Calculated properties

- amorphous multicomponent oxide with In, Ga and Zn cations in a mole ratio of 5:1:6, O atom (bonded to 3 In and 1 Zn; 3.32 Å from the defect) at an O vacancy (charge +2; the missing O was bonded to 2 In and 1 Zn; nearest metals Zn at 2.1 Å, In at 2.4 Å, In at 2.4 Å, Zn at 3.0 Å and In at 3.3 Å): DFT (r2SCAN) (remark: such values missed their lab check; a learned potential made the glass; includes a lasting rearrangement of the glass) ¹⁷O QCC (C_Q) 1.87 MHz, EFG asymmetry parameter η 0.85
- amorphous indium zinc oxide with an atomic In:Zn ratio of 1:1, O atom (bonded to 4 In; 2.66 Å from the defect) at an O vacancy holding one H (charge +1; as H on metal; the missing O was bonded to 4 In; nearest metals In at 2.1 Å, In at 2.1 Å, In at 2.4 Å, In at 2.5 Å and In at 3.6 Å): DFT (r2SCAN) (remark: such values missed their lab check; a learned potential made the glass) ¹⁷O QCC (C_Q) 2.20 MHz, EFG asymmetry parameter η 0.67
- InGaZnO4 in the amorphous phase, O atom (bonded to 2 In and 1 Ga; 3.01 Å from the defect) at an O vacancy holding two H (charge 0; as two H on metals; the missing O was bonded to 3 In and 1 Zn; nearest metals In at 1.8 Å, Zn at 2.0 Å, In at 2.2 Å, In at 2.6 Å and Ga at 3.5 Å): LAK on r²SCAN geometries (remark: such values missed their lab check; a learned potential made the glass; includes a lasting rearrangement of the glass) ¹⁷O QCC (C_Q) 5.47 MHz
- amorphous multicomponent oxide with In, Ga and Zn cations in a mole ratio of 3:1:2, O atom (bonded to 1 In and 3 Zn; 3.07 Å from the defect) at interstitial H (charge -1; as H on metal; nearest metals Zn at 1.6 Å, Zn at 1.7 Å, Ga at 3.1 Å, In at 3.3 Å and In at 3.3 Å): HSE06 on r²SCAN geometries (remark: such values missed their lab check; a learned potential made the glass; usually not the lowest form at this charge) ¹⁷O QCC (C_Q) -2.15 MHz
- amorphous In-Ga-Zn oxide (In:Ga:Zn = 1:1:4), O atom (bonded to 1 Ga and 3 Zn at 1.91 to 2.00 Å), defect-free, quenched sample 1: HSE06 on r²SCAN geometries (remark: such values missed their lab check; a learned potential made the glass) ¹⁷O QCC (C_Q) 2.07 MHz
- amorphous indium zinc oxide with an atomic In:Zn ratio of 2:1, O atom (bonded to 3 In; 3.36 Å from the defect) at interstitial H (charge -1; as H on metal; nearest metals Zn at 1.6 Å, In at 2.1 Å, In at 3.1 Å, In at 3.6 Å and Zn at 3.6 Å): DFT (r2SCAN) (remark: such values missed their lab check; a learned potential made the glass; usually not the lowest form at this charge) ¹⁷O QCC (C_Q) 5.06 MHz, EFG asymmetry parameter η 0.67
- amorphous indium zinc oxide with an atomic In:Zn ratio of 1:3, O atom (bonded to 2 In and 2 Zn; 2.59 Å from the defect) at interstitial H (charge -1; as H on metal; nearest metals Zn at 1.7 Å, Zn at 1.7 Å, Zn at 2.5 Å, Zn at 2.7 Å and Zn at 2.8 Å): HSE06 on r²SCAN geometries (remark: such values missed their lab check; a learned potential made the glass; usually not the lowest form at this charge) ¹⁷O QCC (C_Q) -3.04 MHz
- amorphous In-Zn oxide (In:Zn = 5:1), O atom (bonded to 3 In; 2.26 Å from the defect) at interstitial H (charge -1; as a hydroxyl; nearest metals In at 2.4 Å, In at 2.7 Å, In at 2.7 Å, In at 2.7 Å and In at 2.8 Å): DFT (r2SCAN) (remark: such values missed their lab check; a learned potential made the glass; it may ionize in a larger cell; metals trap two of the electrons, and in HSE06 such forms are almost never as stable as charge +1; the sign means little, as η is near 1) ¹⁷O QCC (C_Q) -2.74 MHz, EFG asymmetry parameter η 0.98